With r2SCAN+rVV10, we obtain for BL Ti2PS2 an interlayer normal stiffness of 72.3 GPa/nm, a shear stiffness per unit area of 20.7 GPa/nm and an interlayer gap between outermost atomic planes of 2.92 Å. With r2SCAN+rVV10 with HSE06 band edges, we obtain for Ag(111)/1L SnO (remark: this method failed a lab check: a barrier's change between two contacts, against spectra) a Schottky barrier Φ_n of 1.35 eV and a Schottky barrier Φ_p of 2.64 eV. Calculations on Zr5Si3 on AlAs(001) with r2SCAN with HSE06 band edges (remark: this method failed a lab check: a barrier's change between two contacts on one III–V crystal; this method failed a lab check: a barrier's change between two nitrides or other such compounds on Si or Ge) yield a Schottky barrier Φ_n of 0.592 eV and a Schottky barrier Φ_p of 1.40 eV. With r2SCAN+rVV10 with HSE06 band edges, we obtain for CaO(100) grown on YN(100) a valence-band edge of the film above that of the substrate of -2.53 eV and a conduction-band edge of the film above that of the substrate of 1.72 eV. With r2SCAN+rVV10, we obtain for HfIr3(100) on CdZnTe2(001) [zincblende (100)] (remark: this method failed a lab check: work of separation) a work of separation of 2.53 J m-2. Calculations on GaP(100) grown on K2HgO2(001) with r2SCAN+rVV10 with HSE06 band edges yield a valence-band edge of the film above that of the substrate of 2.52 eV and a conduction-band edge of the film above that of the substrate of 1.45 eV. With r2SCAN with HSE06 band edges, we obtain for the LaSi/InAlAs2(110) contact (remark: this method failed a lab check: a barrier's change between two contacts on one III–V crystal; this method failed a lab check: a barrier's change between two nitrides or other such compounds on Si or Ge) a Schottky barrier Φ_n of 0.483 eV and a Schottky barrier Φ_p of 0.877 eV. With r2SCAN+rVV10 with HSE06 band edges, we obtain for LaCuO2(01-12) grown on GeSe(100) a valence-band edge of the film above that of the substrate of -1.32 eV and a conduction-band edge of the film above that of the substrate of 1.17 eV.